First-principles data

* SiH$_3$SiHSiH$_3$ on the Si-terminated (10-12) surface of TaSi$_2$ precovered with 9.2 Cl/nm², 1.53 nm² cell: rev-vdW-DF2 (remark: this method missed its lab check on clean surfaces; the surface itself rearranges; the layer rearranges into a higher form than its reference, and a lower one may exist; the layer has a lower arrangement that the search missed; may include a further rebuilding of the surface; the layer is metastable) formation energy w.r.t. SiH$_4$(g) + H$_2$(g) 0.48 eV
* GaN, rhodium interstitial (Rh$_{i}$), charge +1, spin 1, about C3v symmetry, nucleus: Ga with 4 N at 1.92 to 1.94 Å, 4.12 Å from the atom with the most spin, mean of 3 alike: hybrid DFT (HSE06) (remark: the isotropic part lacks core polarization) isotropic hyperfine parameter a(⁶⁹Ga) 80.1 MHz, ⁶⁹Ga anisotropic hyperfine parameter b (A∥ = a + 2b) 5.13 MHz
* O$_2$_i molecule in a-In-Ga-Zn-O at an In:Ga:Zn atomic ratio of 2:1:3, at a site beside a void where it rests at charge 0 as a triplet O2 molecule, with O bonded to Zn at 2.36 Å, Zn at 2.43 Å, and O bonded to Zn at 2.20 Å, Fermi level at the conduction band minimum, against O2 gas: DD-PBE0 (remark: a learned potential made the glass; not checked against measurements, and a related check on crystals missed; without dispersion; one site in one model; includes a lasting rearrangement of the glass) energy of formation for charge state -2 -0.34 eV
* OH-terminated α-cristobalite SiO$_2$(101), 4.9 single SiOH/nm², reaction O-Sb(OEt)2* + H2O → O-Sb(OH)(OEt)* + EtOH (co-reactant's ligand exchange; following O-H* + Sb(OEt)3 → O-Sb(OEt)2* + EtOH; the grafted Sb is bonded to one O of the surface), 1.63 nm² cell: RPBE//r²SCAN+rVV10 (remark: not checked against measurements) reactant adsorption energy (negative if bound) -0.33 eV, reaction energy with both reactants and products at infinite separation -0.07 eV, overall reaction energy at the best site found, separated reactants to separated products -0.15 eV, reaction energy from separated reactants to adsorbed products, before desorption 0.48 eV, energy of desorption of the gaseous product -0.55 eV
* MgZn7Se8 [F-43m], Hf on Zn's site, an ordered alloy, on the 4b site with 4 Se neighbours at a mean 2.47 Å: DFT (r2SCAN) (remark: a lower state may be missing; the spin is unsure) no. of unpaired electrons for defect charge +2 0.0, no. of unpaired electrons for defect charge +1 1
* theta-Al$_2$O$_3$, hafnium–vacancy defect pair (Hf$_{Al}$–V$_{Al}$), charge 0, spin 1, on the Al site with 4 O at a mean 1.77 Å and the Al site with 4 O at a mean 1.77 Å, about Cs symmetry, nucleus: Al with 4 O at 1.74 to 1.79 Å, 1.79 Å from the atom with the most spin, mean of 2 alike: r²SCAN on HSE06 geometries (remark: the ground state is unsure; the isotropic part lacks core polarization) isotropic ²⁷Al HFCC -13.6 MHz, ²⁷Al anisotropic hyperfine constant b (A∥ = a + 2b) 0.49 MHz
* S grain-boundary diffusion in fcc Rh along the Σ5 (310)[001] symmetric tilt boundary: DFT (PBEsol) (remark: the same calculation in r2SCAN missed its lab check) E$_m$(S_Rh–V_Rh) along [001] 1.27 eV, E$_m$(S_Rh–V_Rh) along [1-30] 1.17 eV, E$_m$(S_i) along [001], interstitial or interstitialcy 1.43 eV, E$_m$(S_i) along [1-30], interstitial or interstitialcy 1.43 eV
* gas-phase ligand exchange between In(CH$_3$)$_3$ and SiF$_4$ to form In(CH$_3$)$_2$F and SiF$_3$CH$_3$: ωB97X-D3(BJ) activation entropy at 298 K and 1 bar relative to the separated reactants on the singlet surface -175.1 J/(mol K), ZPVE term in the enthalpy barrier for the singlet channel with respect to infinitely separated reactants 6.5 kJ mol⁻¹
* AlN(0001) with 75% of the surface Al atoms terminated by NH$_2$ and 25% by NH$_3$, after adsorption of 8.0 HCl/nm², reaction HCl(g) → HCl(surface, split or whole), 1.00 nm² cell: RPBE//r²SCAN+rVV10 (remark: not checked against measurements; the polar slab has an unscreened field) average ΔE of reaction over the coverage range from zero to the present coverage -1.01 eV, coverage-averaged reaction energy, 6.0 nm⁻² → this coverage -1.12 eV
* Zn$_2$SnO$_4$ (P$_{4122}$) doped with 1.5×10^21 cm^-3 Hf on Zn sites (6.25% substitution), periodic array of neutral dopants, site beside 6 O, at the undoped r2SCAN lattice, site symmetry 2, no spin-orbit coupling: LAK on r²SCAN geometries (remark: not checked against measurements; another form is close in energy, and other methods may prefer it) energy shift of the top of the valence band on doping, with the cores of the host atoms lined up -0.097 eV, retained spectral weight at the valence band maximum (VBM) 84 %, Hf character at the top of the valence band 0.2 %, host-core-aligned shift of the conduction band minimum (CBM) with doping -0.088 eV, retained spectral weight at the conduction band minimum (CBM) 99 %, Hf share of the CB edge 1.2 %
* excess Au atom in non-crystalline Al$_2$O$_3$, charge 0, mean over cells' lowest sites: DD-PBE0 on r²SCAN geometries (remark: not checked against measurements; a learned potential made the glass) solution energy relative to an isolated Au atom 0.24 eV
* RuAl [Pm-3m], randomly placed Al vacancies, 2.8 per 100 lattice sites, or 6% of the Al sites, begun with parallel moments, atoms at rest, averaged over directions: PBEsol + Kubo-Greenwood (remark: relaxed without spin) spin-resolved residual resistivity for spin aligned with the starting magnetization 34 micro-ohm cm, residual electrical resistivity of the down-spin subband alone (initial moments taken as spin up) 34 micro-ohm cm
* V_O with added N near the a-La$_2$O$_3$/a-SiO$_2$ interface, 1.8 Å into the amorphous La2O3 from interface 1: hybrid DFT (HSE06) (remark: one site in one model; the defect moves or rebonds away from this site; a lower structure may be missing; includes a wider rearrangement of the stack; not checked against measurements) binding energy of N relative to a free N atom (positive if bound), charge state +2 before and after binding 2.48 eV, E$_b$(N) at E$_F$ = midgap of a-La$_2$O$_3$ (vs. free N atom, E$_b$ > 0 means bound) 2.56 eV
* amorphous InGaZnO_x (In/Ga/Zn molar ratio 1/4/1), O atom (bonded to 2 Ga and 2 Zn; 3.11 Å from the defect) at interstitial H (charge -1; as a hydroxyl; nearest metals Ga at 2.4 Å, Ga at 2.6 Å, Zn at 2.7 Å, Ga at 2.8 Å and In at 3.0 Å): HSE06 on r²SCAN geometries (remark: such values missed their lab check; a learned potential made the glass; it may ionize in a larger cell; metals trap two of the electrons, and in HSE06 such forms are almost never as stable as charge +1) C_Q(¹⁷O) -3.94 MHz
* an NbOI2-type monolayer of TiOBr2, uniform polarization reversal at fixed lattice: DFT (r2SCAN) (remark: not checked against measurements) ΔE$_{sw}$ 115.54 meV per 8-atom cell
* (001)-oriented monoclinic HfO$_2$ between (001)-oriented TaN electrodes, O atom (bonded to 4 Hf at 2.12 to 2.21 Å; 2.6 Å from the defect's centre; 4.6 Å into the monoclinic HfO2(001) from the electrode's outer plane) at an O vacancy (2.0 Å into the monoclinic HfO2(001) from the electrode's outer plane) in a stack: PBEsol ΔSCF on r²SCAN geometries (remark: atoms' shifts narrowly missed their lab check; one small model of the interface; the stack has a lower, rebuilt form; atoms move off their sites) O 1s BE shift vs. the same atom without the defect -0.04 eV, initial-state O 1s binding energy shift relative to the same atom in the defect-free structure -0.05 eV, final-state (screening) contribution to the O 1s binding energy shift relative to the same atom in the defect-free structure 0.01 eV
* amorphous GaZnO_x (Ga/Zn = 5/1), O atom (bonded to 3 Ga; 2.87 Å from the defect) at an O vacancy holding one H (charge -1; as H on metal; the missing O was bonded to 2 Ga and 2 Zn; nearest metals Zn at 1.6 Å, Ga at 1.8 Å, Ga at 2.1 Å, Zn at 2.2 Å and Ga at 3.2 Å): HSE06 on r²SCAN geometries (remark: such values missed their lab check; a learned potential made the glass; metals trap two of the electrons) C_Q(¹⁷O) 5.89 MHz
* tetragonal ordered Ga$_{0.5}$Al$_{0.5}$Sb [P-4m2], aluminum-site ruthenium (Ru$_{Al}$), an ordered alloy: r²SCAN+rVV10 with HSE06 band edges (remark: such peaks were too low in GaN) emission peak energy for radiative hole capture in charge state 0 0.41 eV
* monoclinic HfO2 [P21/c], Ca on Hf's site, charge -1, spin 1/2, about C1 symmetry, nucleus: Hf with 7 O at 2.05 to 2.24 Å, 3.84 Å from the atom with the most spin: r²SCAN on HSE06 geometries (remark: this charge is never the stable one) ∫(ρ↑ − ρ↓) dV over the atom's Voronoi cell -0.001 electrons
* Hf(NH$_2$)(HI)I$_3$(ads) → Hf(NH$_2$)I$_3$(ads) + HI(ads) on mixed-terminated (Hf/N) HfN(100): harmonic transition-state theory on optB88-vdW//rev-vdW-DF2 (remark: the same calculation in rev-vdW-DF2 missed its lab check on barriers; freeing the products takes more than this barrier; only an estimate, as no saddle converged; a reactant or product has no intact minimum) base-10 logarithm of the forward reaction rate constant in s⁻¹ at 200 °C 10.8, base-10 logarithm of the forward reaction rate constant in s⁻¹ at 300 °C 11.1, base-10 logarithm of the forward reaction rate constant in s⁻¹ at 400 °C 11.2
* MgZnSe2 [P-4m2], C on Mg's site, an ordered alloy, in the growth that favours it most, with chemical potentials relative to the elements of 0 eV for C and -2.88 eV for Mg: r²SCAN+rVV10 with HSE06 band edges (remark: an unsure finite-size correction; not checked against measurements) E$_{form}$ at the VBM (q = -3) 12.82 eV
* clean Ge(001)-(2×1) apart from the reaction site, reaction SiH2Cl* → SiH2* + Cl* (decomposition of an adsorbed fragment; the group's Cl moves to a surface Ge atom that is three or more bonds from its site, and its Si atom bonds to a surface Ge atom that is two bonds from its site) at the two atoms of one dimer (Ge-SiH2Cl and Sn-Cl), 2.56 nm² cell: r²SCAN+rVV10 (remark: not checked against measurements; the reference surface relaxed to a lower form) reaction energy to the product at the most stable site found 0.09 eV
* monoclinic ZrO$_2$, aluminum–hafnium defect pair (Al$_{Zr}$–Hf$_{Zr}$), charge 0, spin 1/2, about C1 symmetry, nucleus: Zr with 7 O at 2.03 to 2.33 Å, 2.33 Å from the atom with the most spin: hybrid DFT (HSE06) (remark: a lower, rearranged state exists; the isotropic part is numerically unsure by about 3 MHz; the isotropic part lacks core polarization) A(⁹¹Zr) principal value (smallest in magnitude) 8.23 MHz, ⁹¹Zr hyperfine interaction tensor eigenvalue of second-largest magnitude 8.65 MHz, zirconium-91 principal hyperfine coupling (largest in magnitude) 10.3 MHz
* Fd-3m diamond containing 2.8×10²¹ cm⁻³ of substitutional Sn (1.56% of all C sites), periodic array of neutral dopants, at the undoped r2SCAN lattice, no spin-orbit coupling: HSE06 on r²SCAN geometries (remark: not checked against measurements) impurity potential seen by electrons 0.00 eV from E$_C$ at a crystal momentum transfer of 0.88 Å⁻¹ (rms matrix element × V$_{cell}$) 25 eV Å³